{"compound": "Dy4Rh7Ge6", "space_group": "Im-3m", "method": "DFT-r2SCAN", "unscreened Drude ħω_p [eV]": 2.83, "lowest plasmon frequency [eV]": 16.95, "solar absorptance of an opaque sample [%]": 47, "visible transmittance T_vis at a film thickness of 10 nm [%]": 20, "average interband contribution to Im(ε) in the 800–2500 nm range": 24}